orthorhombic beryllium silicon nitride in Pna21
functional: r2SCAN
computed band gap: 5.81 eV

PrCr2Si2C in P4/mmm
functional: r2SCAN+rVV10
formation energy: -0.43 eV/atom

LiScCuAl in F-43m, (111) surface
functional: r2SCAN
E_surf: 1.41 J/m^2

Sr4Al6O12S in I-43m
functional: r2SCAN
B_0: 89 GPa

cadmium telluride (CdTe)
functional: r2SCAN with spin-orbit coupling
spin-orbit split-off energy Δ_SO (r2SCAN): 0.834 eV
VB-edge spin splitting Δ_v from r2SCAN: 0.000 meV
r²SCAN spin-splitting energy ΔE at the CBM: 0.000 meV
linear-in-k spin-splitting parameter of the conduction band edge from r²SCAN: 0.00 eV Å
relative weight of the Rashba component in the r2SCAN conduction-band-edge spin texture: 0.00 %

InLu3N2 in P63/mmc
functional: r2SCAN
G: 86 GPa
Young's modulus: 208 GPa

Nb10CuN12 in P-31m
functional: r2SCAN
D_calc: 7.76 g cm⁻³
cohesive energy of the solid: 6.60 eV/atom
density of states at the Fermi energy: 0.412 per eV per atom

NiNd2BaO5 in Immm
functional: r2SCAN+U
remark: 4f moments left out
site magnetic moment (max.): 1.62 Bohr magnetons
net magnetization: 0.00 T
magnetic energy difference ΔE = E_other − E_FM (lowest-energy other order): -52 meV per magnetic atom